- interstitial Ga in a-SiOₓ with stoichiometry parameter x = 1.5, charge +1, mean over cells: HSE06 on r²SCAN geometries (remark: not checked against measurements; the glass is a bond-switching model) migration energy barrier to a distance of 10 Å, referenced to the lowest site 0.90 eV
- interstitial Ru atom in porous organosilicate glass (SiCOH) with two methyls per three Si atoms, charge 0, mean over cells: PBEsol on r²SCAN geometries (remark: not checked against measurements; the glass is a bond-switching model; charge or spin leaves the guest in some cells; an electronic state is unsure; a lower path may be missing; a saddle is unconfirmed) migration energy barrier to a distance of 10 Å, referenced to the lowest site 3.99 eV
- extra Bi atom in organosilicate glass (SiCOH) whose bridges are one-quarter CH2, charge 0, mean over cells: HSE06 on r²SCAN geometries (remark: not checked against measurements; the glass is a bond-switching model; a saddle is unconfirmed) migration energy barrier to a distance of 10 Å, referenced to the lowest site 1.80 eV
- interstitial Ru in amorphous Al2SiO5, charge +1, mean over cells: r²SCAN+rVV10 on r²SCAN geometries (remark: not checked against measurements; a learned potential made the glass) migration energy barrier to a distance of 10 Å, referenced to the lowest site 1.96 eV
- interstitial Al in amorphous Y2Si2O7, charge +1, mean over cells: r2SCAN meta-GGA (remark: not checked against measurements; a learned potential made the glass; a lower path may be missing; charge or spin leaves the guest in some cells; an electronic state is unsure) migration energy barrier to a distance of 10 Å, referenced to the lowest site 4.28 eV
- interstitial Y in amorphous InGaZnO4, charge +3, mean over cells: r²SCAN+rVV10 on r²SCAN geometries (remark: not checked against measurements; a learned potential made the glass) migration energy barrier to a distance of 10 Å, referenced to the lowest site 3.58 eV
- an extra K atom in hydrogenated amorphous carbon (a-C:H) with 36% H, charge 0, mean over cells: r2SCAN meta-GGA (remark: not checked against measurements; the glass is a bond-switching model; charge or spin leaves the guest in some cells; an electronic state is unsure) migration energy barrier to a distance of 10 Å, referenced to the lowest site 1.54 eV
- interstitial Na in amorphous Y2O3, charge +1, mean over cells: DD-PBE0 on r²SCAN geometries (remark: not checked against measurements; a learned potential made the glass) migration energy barrier to a distance of 10 Å, referenced to the lowest site 2.63 eV
- interstitial Co in amorphous Si3N4, charge 0, mean over cells: PBEsol on r²SCAN geometries (remark: not checked against measurements; a learned potential made the glass; an electronic state is unsure; the guest binds to a flaw of the glass in some cells; charge or spin leaves the guest in some cells; a lower path may be missing) migration energy barrier to a distance of 10 Å, referenced to the lowest site 2.51 eV
- interstitial Zn in a-SiOₓ with stoichiometry parameter x = 1.5, charge 0, mean over cells: r2SCAN meta-GGA (remark: not checked against measurements; the glass is a bond-switching model) migration energy barrier to a distance of 10 Å, referenced to the lowest site 1.28 eV
- interstitial In atom in amorphous SiOC with 9% C and no H, charge +1, mean over cells: DD-PBE0 on r²SCAN geometries (remark: not checked against measurements; the glass is a bond-switching model; a lower path may be missing) migration energy barrier to a distance of 10 Å, referenced to the lowest site 1.49 eV
- added Ga atom in a-SiCN:H (H content 39 at.%), charge 0, mean over cells: DD-PBE0 on r²SCAN geometries (remark: not checked against measurements; the glass is a bond-switching model; a lower path may be missing; charge or spin leaves the guest in some cells) migration energy barrier to a distance of 10 Å, referenced to the lowest site 1.82 eV
- interstitial Ru in amorphous Zr2Al2O7, charge +2, mean over cells: PBEsol on r²SCAN geometries (remark: not checked against measurements; a learned potential made the glass; a lower path may be missing) migration energy barrier to a distance of 10 Å, referenced to the lowest site 3.43 eV
- an extra Ca atom in hydrogenated amorphous carbon (a-C:H) with 36% H, charge +1, mean over cells: DD-PBE0 on r²SCAN geometries (remark: not checked against measurements; the glass is a bond-switching model; charge or spin leaves the guest in some cells) migration energy barrier to a distance of 10 Å, referenced to the lowest site 1.84 eV
- Sn interstitial in hydrogenated amorphous silicon nitride (a-SiN:H, 20 at.% H), charge 0, mean over cells: PBEsol on r²SCAN geometries (remark: not checked against measurements; the glass is a bond-switching model; a lower path may be missing; the guest binds to a flaw of the glass in some cells) migration energy barrier to a distance of 10 Å, referenced to the lowest site 2.61 eV
- an extra Cu atom in amorphous SiO2, charge +1, mean over cells: DD-PBE0 on r²SCAN geometries (remark: the same calculation in r2SCAN missed its lab check; a learned potential made the glass) migration energy barrier to a distance of 10 Å, referenced to the lowest site 0.56 eV